DFT results

Crystal	Symmetry	Case	Functional	Result
TaMnCoAl	F-43m, cubic	+2.4% equibiaxial strain in (110), other strain components zero	DFT-HSE06	mean nearest-neighbour distance 2.566 Å; minimum first-shell distance around Al 2.564 Å; largest Al–ligand distance in the first coordination shell 2.612 Å
ScS2	P21/c	on the lattice of YS2	DFT-PBEsol	mean nearest-neighbour distance 2.428 Å; mean Sc-site bond distance (CN = 9) 2.871 Å
Ni3Se	Cmcm, orthorhombic	in the Pd3Se lattice	DFT-PBEsol	mean nearest-neighbour distance 2.347 Å; mean Ni-site bond distance (CN = 2) 2.438 Å
PdPt2NiGe2	P3m1, trigonal	+3% strain along [1-100], no Poisson relaxation	DFT-r2SCAN	mean nearest-neighbour distance 2.468 Å; minimum first-shell distance around Pt 2.497 Å; largest Pt–ligand distance in the first coordination shell 3.044 Å
Pd2Ni3In2	C2/m	+1.5% shear strain between [100] and [010]	DFT-r2SCAN	mean nearest-neighbour distance 2.658 Å; minimum first-shell distance around In 2.670 Å; largest In–ligand distance in the first coordination shell 2.886 Å
NbSn2PtSe8	P2/m, monoclinic	in the NbSn2PtS8 lattice	r²SCAN+D3(BJ)	mean nearest-neighbour distance 2.547 Å; mean Se-site bond distance (CN = 3) 2.595 Å
CrAu3	Pm-3m, cubic	120° spin-spiral state	DFT-PBEsol	mean nearest-neighbour distance 2.858 Å
FeGaO3	P6_3/mmc, hexagonal	+−+− spin arrangement	DFT-PBEsol	mean nearest-neighbour distance 1.950 Å